Calculated properties

Task: estimate the r²SCAN result for triclinic AuGaSn [No. 2].
Answer: reflectance (450 nm) 70 %, reflectance (550 nm) 70 %, reflectance (633 nm) 70 % and reflectance (650 nm) 70 %